Calculated properties

CuO (P42/mmc), Ag substituting for Cu, 1 in 16 / HSE06 / density of states within about 0.4 eV of the Fermi level 0.337 states/eV per atom
CdHgZn2Te4 (Pmm2), neutral Zn vacancy, 32-atom cell, from the pure elements / PET-MAD-S 1.6 (machine-learned potential) / defect formation energy 2.18 eV